DFT results

formula  case  functional  remark  quadrupole coupling C_Q of ¹⁷O [MHz]
amorphous Ga-Zn oxide (Ga:Zn = 1:2)  O atom (bonded to 1 Ga and 3 Zn; 2.65 Å from the defect) at an O vacancy holding one H (charge -1; as H on metal; the missing O was bonded to 1 Ga and 2 Zn; nearest metals Zn at 1.3 Å, Zn at 2.0 Å, Ga at 2.7 Å, Ga at 3.2 Å and Ga at 3.4 Å)  HSE06 on r²SCAN geometries  such values missed their lab check; a learned potential made the glass; metals trap two of the electrons, and in HSE06 such forms are almost never as stable as charge +1  -3.47